DFT results

Formula & Space group & Case & Method & Remark & Result & observed \\
\hline
Al$_{7}$As$_{2}$Sb$_{5}$ & Cm, monoclinic & neutral vacancy on the aluminum sublattice (site 7 of 7), 42-atom supercell & DFT-PBEsol & doubtful & net spin moment of the cell 0.379 μB; largest spin moment on one atom 0.058 μB & - \\
O$_{6}$TiZr$_{2}$ & P4$_{2}$/mnm, tetragonal & (100) surface plane, 4.8-Å-thick slab & DFT-HSE06 & - & surface energy 0.96 J/m² & - \\
ordered In$_{0.25}$Al$_{0.75}$P & R3m, rhombohedral & - & DFT-HSE06 & - & calculated widest gap near the Fermi level 1.851 eV; calculated gap between filled and empty levels 1.851 eV & - \\
Br$_{4}$STl$_{6}$ & P4/mnc, tetragonal & neutral vacancy on the bromine sublattice, 44-atom supercell & DFT-r2SCAN & - & mean outward shift of the defect site's first shell of neighbours -0.085 Å; largest shift of a host atom 0.179 Å & - \\
CoMnNiPd & P4$_{2}$/mmc, tetragonal & - & BEEF-vdW & - & density of states within about 0.4 eV of the Fermi level 1.108 states/eV per atom; spin polarisation near the Fermi level -43.03 %; largest spin moment on one atom 3.544 μB & - \\
Cr3Si-type Nb$_{3}$Pt & - & strontium dopant on a niobium site, 1 out of 24 & r2SCAN+D3(BJ)-ATM & - & density of states within about 0.4 eV of the Fermi level 0.911 states/eV per atom & - \\
CaLaSe$_{2}$ & P4/mmm, tetragonal & neutral vacancy on the lanthanum sublattice, 32-atom supercell, elemental reference states & DFT-HSE06 & doubtful: it includes the strain energy of another functional's geometry & formation energy 1.80 eV & - \\
Zr5Ti3N4 & Pmm2 & neutral Ti-on-Zr antisite (site 3 of 4), 36-atom cell, from the pure elements & DFT-HSE06 & doubtful: it includes the strain energy of another functional's geometry & formation energy 0.00 eV & - \\
BP$_{2}$Ru$_{3}$Sc$_{3}$ & P-62m, hexagonal & - & DFT-HSE06 & doubtful: it includes the strain energy of another functional's geometry & formation energy -1.26 eV per atom & - \\
rock-salt InN & Fm-3m & Mg substituting for In, 25% Mg & DFT-HSE06 & - & calculated widest gap near the Fermi level 1.192 eV; calculated gap between filled and empty levels 0.000 eV & undoped InN (wurtzite, P63mc): band gap = 0.69 eV (298 K) \\
S$_{3}$Se$_{7}$Sn$_{4}$V & P3m1, trigonal & antimony dopant on a tin site (site 2 of 4), 1 out of 12 & rVV10 & - & density of states within about 0.4 eV of the Fermi level 0.325 states/eV per atom; spin polarisation near the Fermi level 48.83 %; largest spin moment on one atom 1.518 μB & - \\
In6GaBi & P4/mmm & Sn substituting for In (next to 4 Ga and 8 In), 1 in 24 & DFT-PBEsol & - & density of states within about 0.4 eV of the Fermi level 0.466 states/eV per atom & - \\